Simulation summary

compound, space group, system, method, remark, Δγ per 1% of sites (dilute random solution estimate) [mJ/m²]
hexagonal Os, P6₃/mmc, Te substituting for Os at the I2 intrinsic stacking fault on (0001), r²SCAN, this method missed its lab check; the reference site may not be converged, -61.0